formula	symmetry	functional	E_hull [meV atom⁻¹]	cohesion energy [eV/atom]	density [g cm⁻³]
triclinic C₁₆H₂₀Cu₂MgN₂O₂₂	P1̄	r2SCAN+rVV10	209	4.80	2.18